MgInGaTe₄ (I4̄) / r2SCAN+rVV10 / first moment of the normalized magnesium partial phonon density of states: 223 cm-1 / first moment of the normalized indium partial phonon density of states: 116 cm-1 / first moment of the normalized gallium partial phonon density of states: 162 cm-1 / first moment of the normalized tellurium partial phonon density of states: 101 cm-1
ZrMn6Sn6 (P6/mmm) / r2SCAN / first moment of the normalized zirconium partial phonon density of states: 122 cm-1 / first moment of the normalized manganese partial phonon density of states: 169 cm-1 / first moment of the normalized tin partial phonon density of states: 115 cm-1